clean Mo(110) vs. a-Si3N4 bearing 4.3 NH2/nm² and 4.3 NH/nm², initial uptake of Mo(C6H6)2 after the inhibitor aniline (100 Pa; a layer with a one-molecule gap in each cell wherever it stays), precursor at 10 Pa | transition-state theory on rev-vdW-DF2//r2SCAN+rVV10 (no better than guessing on published processes) (remark: this method missed its lab check on sticking probabilities; first steps on ideal surfaces, not a film's selectivity; one patch of a glass that a learned potential made; the limits are for a further step that takes 1 s or no time; the slab has a lower form; this approach missed its lab check on selectivity; uptake on Si3N4 may be too low) | lower limit of log10 of the uptake rate on Mo(110) over that on Si3N4 (150 °C) 18.0 | lower limit of log10 of the uptake rate on Mo(110) over that on Si3N4 (250 °C) 15.6 | lower limit of log10 of the uptake rate on Mo(110) over that on Si3N4 (350 °C) 13.9 | upper limit of log10 of the uptake rate on Mo(110) over that on Si3N4 (150 °C) 21.6 | upper limit of log10 of the uptake rate on Mo(110) over that on Si3N4 (250 °C) 18.3 | upper limit of log10 of the uptake rate on Mo(110) over that on Si3N4 (350 °C) 16.0